Simulation summary

crystal  case  method  remark  mean bond length in cation layer 1 (counted from the surface, mean of both faces) [Å]  mean bond length in cation layer 2 (counted from the surface, mean of both faces) [Å]
freestanding (110)-oriented nonpolar Pbcn Hf0.5Zr0.5O2 thin film with a thickness of 4 cation layers  indexed on a 5.0 × 5.7 × 5.2 Å cell, Hf and Zr in alternate planes, with 2 H2O taken up on each face per 39 Å² cell  r2SCAN+rVV10  not checked against measurements  2.086  2.090